Calculated properties

r2SCAN gives LiBSe₂ (space group I4̄2d) a theoretical electronic band gap of 2.42 eV.